Simulation summary

[r2SCAN+rVV10] F/NH-terminated β-Si3N4(0001) (6.0 F/nm², 6.0 NH/nm²), etch step (*N)2(*NH)SiF + CHF3(g) → (*N)2SiF2···*NH(CHF2) (CHF3 adding across the Si-N back bond (to *NH)), 1.50 nm² cell (remark: charges from the smooth valence density): q_Bader(TS) summed over the atoms from the gas = -0.34 e, Σq_Bader (gas-derived atoms, products adsorbed) = -0.54 e
[r2SCAN+rVV10] amorphous SiO2 surface bearing 4.1 OH per square nanometer, etch step (*O)3SiF + MeOH(g) → (*O)2SiF(OCH3) + *OH (MeOH breaking the Si-O back bond), at the Si that starts bonded to F at 1.58, O at 1.60, O at 1.61 and O at 1.63 Å, whose 1.63 Å bond breaks, 1.45 nm² cell (remark: one patch of a glass that a learned potential made; one site of one small amorphous model; the reference surface relaxed to a lower form; the surface is metastable, as it has a lower form; charges from the smooth valence density): q_Bader(TS) summed over the atoms from the gas = -0.03 e, Σq_Bader (gas-derived atoms, products adsorbed) = -0.08 e